Computed values

## antiperovskite Sr$_{3}$GeO (Pnma), +2.4% uniaxial strain along [010], other dimensions held
DFT (PBEsol) results
calculated electronic band gap: 0.24 eV

## IrNi$_{3}$Cu$_{4}$ (Cmm2)
r2SCAN+rVV10 results
calculated electronic band gap: 0.00 eV

## triclinic Cd1 Cu2 Ge1 S3 Se1 (P1)
DFT (LDA) results
calculated electronic band gap: 0.21 eV

## C$_{11}$H$_{20}$As$_{2}$O$_{3}$ (P1)
DD-r2SCANH results
calculated electronic band gap: 6.01 eV

## MgSnO$_{3}$ (P4mm)
rev-vdW-DF2 results
calculated electronic band gap: 1.21 eV
experiment: MgSnO3 (phase not stated): optical gap 3.38 eV (film, direct allowed, spray-deposited from 1:1 Mg:Sn solution, annealed at 500 C, Tauc plot)

## Sr$_{2}$Al$_{2}$O$_{5}$ (Immm)
GW (G₀W₀@PBEsol) results
calculated electronic band gap: 4.34 eV

## NaCaLaBr$_{6}$ (P3), on the lattice of NaPbLaBr6
mBEEF results
calculated electronic band gap: 3.17 eV

## CuAl$_{2}$O$_{4}$ (Fd$\bar{3}$m)
PBEsol+D3(BJ) results
calculated electronic band gap: 0.00 eV

## TaWCo3Al3 (Pmm2)
DFT (PBEsol) results
calculated electronic band gap: 0.00 eV

## SrSn$_{2}$NiF$_{8}$ (P2/m), on the lattice of SrCo2NiF8
hybrid DFT (HSE06) results
calculated electronic band gap: 2.64 eV

## Y$_{3}$AlTe$_{6}$ (R$\bar{3}$)
LC-ωPBE results
calculated electronic band gap: 5.24 eV

## SnGeSi4N8 (Pm), +0.5% uniaxial strain along [100]
DFT (r2SCAN) results
calculated electronic band gap: 3.32 eV